Computed values

OH-terminated amorphous SiO$_2$ (4.1 OH/nm²), reaction O-H* + SiMe3(OMe) → O-SiMe3* + MeOH (first ligand exchange), in-plane supercell area 1.45 nm²; r2SCAN+rVV10 (remark: one patch of a glass that a learned potential made); d(H–O) at the TS (bond formed): 0.98 Å; d(Si–O) at the TS (bond formed): 2.12 Å; R(O-H) in the transition-state geometry, bond broken: 1.84 Å; R(Si-O) in the transition-state geometry, bond broken: 1.86 Å; lower bound on the imaginary frequency of the transition state: 122 cm^-1
amorphous InGaZnO4, O atom (bonded to 1 In, 2 Ga and 1 Zn; 2.52 Å from the defect) at interstitial H (charge -1; as H on metal; nearest metals Ga at 1.8 Å, In at 2.0 Å, Zn at 2.3 Å, Ga at 2.9 Å and In at 3.2 Å); LAK on r2SCAN geometries (remark: such values missed their lab check; a learned potential made the glass; usually not the lowest form at this charge; includes a lasting rearrangement of the glass; the sign means little, as η is near 1); electric quadrupole coupling constant C_Q of the O-17 nucleus: -1.14 MHz
a-HfO$_2$/a-Al$_2$O$_3$ stack, O atom (bonded to 1 Al at 1.78 Å and 3 Hf at 2.02 to 2.76 Å; 2.2 Å from the defect's centre; 0.5 Å into the amorphous HfO2 from the interface) at an O vacancy (charge 0; 1.7 Å into the amorphous HfO2 from the interface) in a stack; PBEsol ΔSCF on HSE06 geometries (remark: atoms' shifts narrowly missed their lab check; one small model of the interface); XPS binding-energy shift of O 1s from the same atom's defect-free value: 0.01 eV; O 1s binding-energy shift excluding final-state screening, vs. the same atom with no defect: 0.14 eV; O 1s chemical shift due to final-state effects, relative to the same atom in the defect-free system: -0.13 eV
unsupported 6-cation-layer (001) slab cleaved from ferroelectric o-Hf$_{0.5}$Zr$_{0.5}$O$_2$ (Pca21), polar axis c, Hf and Zr in alternate planes, in-plane lattice relaxed, with areas as cut, with 1 × (OH⁻ added on the positive face and H⁺ added on the negative face) per 26 Å² cell; r2SCAN+rVV10 (remark: not checked against measurements; rough, as the bare film leaves this phase); ΔE$_{rxn}$ per pair of charges added to the faces (clean-slab reference, H$_2$O consumed, exothermic if negative): 0.419 eV
GaMe3 adsorbed on hydroxylated monoclinic HfO2(-111), with 2.3 terminal OH, 2.3 bridging OH and 2.3 H2O per nm², coverage 0.76 per nm², intact; r2SCAN+rVV10 (remark: a bond of the surface opens); E$_{def}$(surface): 0.58 eV; adsorbate contribution to the deformation energy: 0.31 eV; interaction term of the adsorption energy, with adsorbate and surface in their deformed geometries: -1.99 eV; adsorption energy contribution from nonlocal vdW correlation: -0.41 eV
hydroxylated wurtzite ZnO(0001) surface with a bridging OH density of 5.6 nm⁻², reaction O-H* + SiH2Cl2 → O-SiH2Cl* + HCl (first ligand exchange), in-plane supercell area 1.08 nm²; r2SCAN+rVV10 (remark: this method missed its lab check on barriers; the polar slab has an unscreened field; the products lie above the transition state; the saddle covers only part of the step); TS energy vs. separated reactants: -1.22 eV
interstitial hydrogen in amorphous gallium zinc oxide (Ga:Zn = 2:1), sample #1 (168 atoms), Fermi level at the CBM, relative to ½H$_2$; DFT (r2SCAN) (remark: a learned potential made the glass; not checked against measurements; includes a lasting rearrangement of the glass); defect formation energy at the lowest-energy site (q = -1, OH beside two trapped electrons): 0.32 eV
CaCu$_5$ (P6/mmm), monocrystalline with (11$\bar{2}$0) top facet, current flow along [0001], zero surface specularity; r2SCAN + a Boltzmann size-effect model (remark: not checked against measurements; its bulk resistivity comes from a calculation that missed its lab check); thin-film resistivity at 295 K and 5 nm thickness: 8.81 micro-ohm cm; thin-film resistivity at 295 K and 10 nm thickness: 6.35 micro-ohm cm; thin-film resistivity at 295 K and 20 nm thickness: 5.05 micro-ohm cm